{"compound": "atomic H adsorbed on Ru(10-15) precovered with 0.6 cymene per nm²", "system": "1.69 nm² cell, cymene: p-cymene", "method": "rev-vdW-DF2", "remark": "the search may have missed a lower arrangement of the layer", "minimum adsorbate–surface H–Ru distance [Å]": 1.82}
{"compound": "atomic H on RuSi(110) (CsCl structure, Ru/Si termination) precovered with 12.3 O nm⁻²", "system": "simulation cell of 0.97 nm² in the surface plane", "method": "rev-vdW-DF2", "remark": "the surface itself rearranges; an adsorbed state may be short-lived; the layer has a lower arrangement that the search missed; the search may have missed a lower arrangement of the layer; may include a further rebuilding of the surface", "minimum adsorbate–surface H–Ru distance [Å]": 1.70}